Simulation summary

Y₂TeO₆ (space group No. 148) / MACE-MPA-0 (machine-learned potential) / minimum optical phonon frequency ω_min at the Γ point (imaginary modes negative) 120.3 cm⁻¹
strontium germanate (space group No. 155), at 20 gigapascals / rigid-ion Morse (force field) / minimum optical phonon frequency ω_min at the Γ point (imaginary modes negative) 63.97 cm⁻¹
HgZnS2 (space group P3m1) / Stillinger-Weber (force field) / minimum optical phonon frequency ω_min at the Γ point (imaginary modes negative) 42.71 cm⁻¹
tetragonal CsO2 (space group I4/mmm), -3.6% biaxial strain in the (001) plane / r2SCAN meta-GGA / minimum optical phonon frequency ω_min at the Γ point (imaginary modes negative) 156.1 cm⁻¹